formula & symmetry & system & functional & remark & lattice thermal conductivity at room temperature with defect scattering from force-constant changes only [W m⁻¹ K⁻¹] \\
\hline
3C-CSi & F-43m & C-site H, defect charge +1, off-center H resembling an interstitial next to a vacancy, scattering by free carriers excluded, 1e20 defects per cm³ & PBEsol (partly with r²SCAN force constants) + T-matrix and Boltzmann transport & the same calculation in r2SCAN missed its lab check on dopants that give free carriers; the defect's scattering is probably a little low; may not be converged in the phonon mesh; from a small supercell, whose images affect the defect strongly & 163 \\